formula & symmetry & theory & remark & magnetic moment [μB/atom] \\
\hline
Pt5Tm & #65 & r2SCAN meta-GGA & 4f moments left out & 0.00 \\